compound; space group; system; theory; linear CTE at 300 K (MD, universal potential) [×10⁻⁶ K⁻¹]
Hf4Pd; #139; temperature: 1200; PET-MAD, by classical dynamics at 300 K; 9.3